Calculations on single Cu atom on freestanding pristine monolayer 1T-SnS2 with HSE06+rVV10 on r²SCAN+rVV10 geometries (remark: the same calculation in r2SCAN+rVV10 missed its lab check) yield an adsorption energy at the most stable site, relative to the isolated atom (positive = bound) of 2.54 eV and an energy at the penetration transition state, referenced to the free atom of -0.44 eV.

With HSE06 ΔSCF on r²SCAN+rVV10 geometries, we obtain for a C atom (bonded to 2 H and 2 C; one of 2 alike) of intact adsorbed BuOH on hydroxylated monoclinic HfO2(-111), with 2.3 terminal OH and 2.3 bridging OH per nm² (coverage 0.76 per nm²) (remark: not checked against measurements) a core-level C 1s binding-energy shift (relative to C bonded to 2 H and 2 C in gaseous BuOH, 1.51 and 1.52 Å from its heavy neighbours) of 0.01 eV.

Calculations on the gas-phase dissociative electron attachment e⁻ + HfCp(OH)3 → Hf(OH)3⁻ + Cp with PBE0-D3(BJ)//ωB97X-D3(BJ) (remark: not checked against measurements) yield a thermochemical threshold at 0 K of 3.60 eV.

With r²SCAN with a full core hole, we obtain for an O atom (neighbours In at 2.06 Å (which has 5 O), In at 2.06 Å (5 O), In at 2.10 Å (5 O); 3.3 Å from the defect) at an O vacancy (charge 0; the missing O was bonded to 2 In and 1 Ga; nearest metals Ga at 1.6 Å, In at 1.7 Å, In at 2.5 Å, In at 3.5 Å and In at 3.5 Å) in a-InGaZnO4 (cooling rate 270 K/ps) (remark: such values missed their lab check; a learned potential made the glass) a change in oxygen K-edge X-ray absorption onset energy from that of the same atom without the defect of 0.00 eV and an O K-edge absorption centroid shift relative to the same atom without the defect of 0.10 eV.

Calculations on an O atom (neighbours Zn at 1.90 Å (which has 4 O), Zn at 1.91 Å (4 O), Zn at 1.93 Å (4 O); 2.64 Å from the defect) at interstitial H (charge -1; as H on metal; nearest metals Zn at 1.6 Å, Zn at 1.7 Å, Zn at 2.2 Å, Zn at 2.8 Å and Zn at 3.2 Å) in a-GaZnO (Ga:Zn = 1:5) with DFT-r2SCAN (remark: not checked against measurements; a learned potential made the glass; usually not the lowest form at this charge; includes a lasting rearrangement of the glass; without the cell's charged background, about 0.2 eV higher per unit of positive charge; with the core hole its sign may differ) yield an O 1s binding energy shift in the initial-state approximation, relative to the O mean in the pristine film of -0.68 eV and an initial-state O 1s core-level binding energy shift relative to the same atom in the defect-free structure of -1.08 eV.

With r²SCAN+rVV10, we obtain for SiH(NMe2)3 adsorbed on bare AlN(10-10) (coverage 1.08 per nm², reacted: split into SiC4H13N2 (on Al and N) and C2H6N (on Al), 1 Si-N bond opened) (remark: not checked against measurements; other products may be lower) an E_ads for reactive adsorption from the gas phase (negative if exothermic) of -4.12 eV.

Calculations on the band of the symmetric N-C stretch of CH3 bonded to N (mixed with the rock of CH3 bonded to N; one mode per cell) at the reacting site before the step NMe2* + H* → HNMe2 (earlier: HNMe2 dissociates at a bond to H) on clean (0001) surface of ruthenium (cell covering 1.0 square nanometres) with DFT-PBEsol (remark: not checked against measurements) yield a surface-normal component of the infrared intensity per cell of 4.4 km/mol.

With r²SCAN ΔSCF, we obtain for a Ga atom (neighbours O at 1.80, 1.83, 1.85 and 1.86 Å; nearest metal Ga at 2.97 Å) in amorphous In-Ga-Zn oxide (In:Ga:Zn = 4:2:3) (defect-free, quenched sample 5) (remark: not checked against measurements; a learned potential made the glass) a Ga 2p XPS binding energy shift vs. the mean over Ga atoms in the defect-free film of -0.59 eV.